Task: estimate the DFT-LDA result for NiFe (100) (space group Pmmn) (3.8 Å slab).
Answer: E_vac − EF 4.20 eV

Task: estimate the DFT (PBEsol) result for LaIr2Si2 (space group I4/mmm) (remark: doubtful: it includes the strain energy of another functional's geometry).
Answer: E_form -1.07 eV atom⁻¹

Task: estimate the DFT (r2SCAN) result for half-Heusler TiPtSn.
Answer: calculated largest gap near EF 0.979 eV and calculated energy gap between occupied and unoccupied states 0.979 eV

Q: What does optB88-vdW give for hexagonal GeO2 (0001) (9.5 Å slab)?
A: The ionisation energy is 8.42 eV.